With mBEEF, we obtain for Rb2TlBr3 (Immm) a calculated smallest direct gap of 4.359 eV.